DFT results

Calculations on a phosphorus-for-nitrogen substitution (P_{N}) in HfMoN (hafnium molybdenum nitride) (space group P3m1) (substitution level 1/9) with r2SCAN yield a mean density of states in a window of roughly ±0.4 eV centred on EF of 0.400 states/eV per atom.